DFT results

[rev-vdW-DF2] adlayer of NH on the Al-terminated (110) surface of D0₂₃-type ZrAl3, surface cell area 1.47 nm² (remark: not checked against measurements; the surface itself rearranges; at best metastable in rev-vdW-DF2): E_f per adsorbate at 16.3 nm⁻² (average, referenced to NH3(g) and H2(g)) = -0.60 eV
[rev-vdW-DF2] adlayer of atomic Cu on Al/Cu-terminated θ-CuAl2(101), surface cell area 1.41 nm² (remark: not checked against measurements; the surface itself rearranges): E_f per adsorbate at 6.4 nm⁻² (average, referenced to bulk Cu) = -0.12 eV, E_f per adsorbate at 23.4 nm⁻² (average, referenced to bulk Cu) = 0.07 eV
[RPBE//rev-vdW-DF2] adsorbed layer of H atoms on Ir(100), surface cell area 1.19 nm²: adsorbate formation energy averaged over the layer, 0.8 nm⁻², with the chemical potential set by H2(g) = -0.51 eV, adsorbate formation energy averaged over the layer, 2.5 nm⁻², with the chemical potential set by H2(g) = -0.51 eV, adsorbate formation energy averaged over the layer, 5.0 nm⁻², with the chemical potential set by H2(g) = -0.52 eV, adsorbate formation energy averaged over the layer, 7.6 nm⁻², with the chemical potential set by H2(g) = -0.52 eV, adsorbate formation energy averaged over the layer, 10.1 nm⁻², with the chemical potential set by H2(g) = -0.53 eV, adsorbate formation energy averaged over the layer, 13.4 nm⁻², with the chemical potential set by H2(g) = -0.54 eV